Within r²SCAN, a (11-20)-oriented surface of cesium actinium sulfide CsAcS2 (R3m) (6.6 Å film) is found to have an electron affinity χ of 1.47 eV.

Within BEEF-vdW, the (11-20) surface of PbSnPo2 (R-3m) (9.2 Å film) is found to have an electron affinity χ of 4.18 eV.

Within r²SCAN, a (001)-oriented surface of calcium thiosilicate (Fddd) (11.2 Å film) is found to have an electron affinity χ of 3.17 eV.

A nanosheet of I2SSb2Se (Pm) (1 layer) was studied in TASK (remark: doubtful), where its electron affinity χ equals 3.98 eV.